According to r²SCAN+rVV10 on rev-vdW-DF2 geometries, an ordered monolayer of the thiol C4H10S (R-SH → RS* + H*, R = butyl, H* on a surface anion) on clean monoclinic ZrO₂(-111) (2.25 molecules/nm², 1 per cell) (remark: not checked against measurements) has a SAM formation energy per molecule vs the unfunctionalized surface and gas-phase precursor (negative if exothermic) of -1.96 eV.
At the r²SCAN+rVV10 on rev-vdW-DF2 geometries level, an ordered monolayer of the phosphonic acid C12H24F3O3P (R-PO(OH)2 → RPO3H* + H*, R = 12,12,12-trifluorododecyl, H* on a surface anion) on clean α-Al₂O₃(0001) surface (3.83 molecules/nm², 3 per cell) (remark: not checked against measurements; includes a rearrangement of the surface) shows a SAM formation energy per molecule vs the unfunctionalized surface and gas-phase precursor (negative if exothermic) of -4.63 eV.
At the rev-vdW-DF2 level, an ordered monolayer of the carboxylic acid C7HF5O2 (R-COOH → RCOO* + ½ H2, R = pentafluorophenyl) on clean Cu(111) (3.64 molecules/nm², 2 per cell) (remark: not checked against measurements) shows a SAM formation energy per molecule vs the unfunctionalized surface and gas-phase precursor (negative if exothermic) of -1.04 eV, a grafting energy per unit area from the vapour onto the ungrafted surface (negative = favourable) of -3.8 eV/nm² and a work function of the bare surface of 5.05 eV.
At the r²SCAN+rVV10 on rev-vdW-DF2 geometries level, an ordered monolayer of the thiol C18H38S (R-SH → RS* + ½ H2, R = octadecyl) on pristine (100) face of TiN (3.2 molecules/nm², 2 per cell) (remark: not checked against measurements) shows a SAM formation energy per molecule vs the unfunctionalized surface and gas-phase precursor (negative if exothermic) of -2.82 eV and a work function of the bare surface of 2.79 eV.
At the r²SCAN+rVV10 on rev-vdW-DF2 geometries level, an ordered monolayer of the sulfonic acid C8H18O3S (R-SO3H → RSO3* + H*, R = octyl, H* on a surface anion) on pristine (111) face of Cu₂O (4.84 molecules/nm², 3 per cell) (remark: not checked against measurements; a non-stoichiometric surface may be more stable; not every molecule is bonded to the surface; protons moved, so the layer isn't quite the equation's product; includes a rearrangement of the surface) shows a SAM formation energy per molecule vs the unfunctionalized surface and gas-phase precursor (negative if exothermic) of -2.32 eV.
At the rev-vdW-DF2 level, an ordered monolayer of the thiol C12H23F3S (R-SH → RS* + ½ H2, R = 12,12,12-trifluorododecyl) on bare Ru(0001) (4.54 molecules per nm², 2 per cell) (remark: not checked against measurements) shows a SAM formation energy per molecule vs the unfunctionalized surface and gas-phase precursor (negative if exothermic) of -3.11 eV, a grafting energy per unit area from the vapour onto the ungrafted surface (negative = favourable) of -14.1 eV/nm² and a work function of the bare surface of 5.34 eV.
At the BEEF-vdW on rev-vdW-DF2 geometries level, an ordered monolayer of the thiol C8H18S (R-SH → RS* + H*, R = octyl, H* on a surface anion) on bare AlN(10-10) (4.32 molecules per nm², 2 per cell) (remark: not checked against measurements) shows a SAM formation energy per molecule vs the unfunctionalized surface and gas-phase precursor (negative if exothermic) of -3.27 eV.
At the r²SCAN+rVV10 on rev-vdW-DF2 geometries level, an ordered monolayer of the phosphonic acid C8H19O3P (R-PO(OH)2 → RPO3H* + ½ H2, R = octyl) on bare Ag(111) (3.47 molecules per nm², 1 per cell) (remark: not checked against measurements) shows a SAM formation energy per molecule vs the unfunctionalized surface and gas-phase precursor (negative if exothermic) of -1.93 eV and a work function of the bare surface of 4.56 eV.
According to optB88-vdW on rev-vdW-DF2 geometries, an ordered monolayer of the alkene C6H12 (Si-H* + R-CH=CH2 → Si-CH2CH2R*, R = butyl) on Si(111) with every atop Si site capped by one H atom (3.13 molecules/nm², 2 per cell) (remark: not checked against measurements) has a SAM formation energy per molecule vs the unfunctionalized surface and gas-phase precursor (negative if exothermic) of -1.76 eV.
At the BEEF-vdW on rev-vdW-DF2 geometries level, an ordered monolayer of the amine C6H7N (R-NH2 → RNH2*, R = phenyl) on clean monoclinic WO₃(001) (3.69 molecules/nm², 2 per cell) (remark: not checked against measurements) shows a SAM formation energy per molecule vs the unfunctionalized surface and gas-phase precursor (negative if exothermic) of -0.97 eV.
According to rev-vdW-DF2, an ordered monolayer of the thiol C10H5F17S (R-SH → RS* + H*, R = 1H,1H,2H,2H-perfluorodecyl, H* on a surface anion) on bare monoclinic HfO2(001) (3.79 molecules per nm², 1 per cell) (remark: not checked against measurements) has a SAM formation energy per molecule vs the unfunctionalized surface and gas-phase precursor (negative if exothermic) of -2.18 eV and a grafting energy per unit area from the vapour onto the ungrafted surface (negative = favourable) of -8.3 eV/nm².
According to optB88-vdW on rev-vdW-DF2 geometries, an ordered monolayer of the aminosilane C10H17NSi (O-H* + R-SiMe2(NMe2) → O-SiMe2R* + HNMe2, R = phenyl) on hydroxylated α-quartz SiO₂(0001) (9.7 geminal silanols/nm²) (1.95 molecules/nm², 2 per cell) (remark: not checked against measurements) has a SAM formation energy per molecule vs the unfunctionalized surface and gas-phase precursor (negative if exothermic) of -1.10 eV.
At the optB88-vdW on rev-vdW-DF2 geometries level, an ordered monolayer of the thiol C12H23F3S (R-SH → RS* + ½ H2, R = 12,12,12-trifluorododecyl) on clean Co(0001) (3.81 molecules/nm², 1 per cell) (remark: not checked against measurements) shows a SAM formation energy per molecule vs the unfunctionalized surface and gas-phase precursor (negative if exothermic) of -2.96 eV.
At the BEEF-vdW on rev-vdW-DF2 geometries level, an ordered monolayer of the thiol C11H22S (R-SH → RS* + ½ H2, R = undec-10-enyl) on clean W(110) (3.54 molecules/nm², 1 per cell) (remark: not checked against measurements) shows a SAM formation energy per molecule vs the unfunctionalized surface and gas-phase precursor (negative if exothermic) of -2.86 eV and a work function of the bare surface of 5.05 eV.
At the optB88-vdW on rev-vdW-DF2 geometries level, an ordered monolayer of the alkyne C10H18 (R-C≡CH → RCC* + ½ H2, R = octyl) on clean Mo(110) (4.09 molecules/nm², 2 per cell) (remark: not checked against measurements) shows a SAM formation energy per molecule vs the unfunctionalized surface and gas-phase precursor (negative if exothermic) of -4.07 eV.
According to optB88-vdW on rev-vdW-DF2 geometries, an ordered monolayer of the phosphonic acid C18H39O3P (R-PO(OH)2 → RPO3H* + H*, R = octadecyl, H* on a surface anion) on bare anatase TiO2(101) (3.45 molecules per nm², 2 per cell) (remark: not checked against measurements) has a SAM formation energy per molecule vs the unfunctionalized surface and gas-phase precursor (negative if exothermic) of -4.36 eV.
According to r²SCAN+rVV10 on rev-vdW-DF2 geometries, an ordered monolayer of the thiol C6H6S (R-SH → RS* + ½ H2, R = phenyl) on bare Ta(110) (3.72 molecules per nm², 2 per cell) (remark: not checked against measurements; a packing with broken molecules is lower, so the layer may not last) has a SAM formation energy per molecule vs the unfunctionalized surface and gas-phase precursor (negative if exothermic) of -3.53 eV.
According to r²SCAN+rVV10 on rev-vdW-DF2 geometries, an ordered monolayer of the aminosilane C22H49NSi (O-H* + R-SiMe2(NMe2) → O-SiMe2R* + HNMe2, R = octadecyl) on 4H-SiC(0001), with one OH on each top Si atom (3.05 molecules/nm², 1 per cell) (remark: not checked against measurements; on the hexagonally stacked one of this polytype's two terraces) has a SAM formation energy per molecule vs the unfunctionalized surface and gas-phase precursor (negative if exothermic) of -1.39 eV.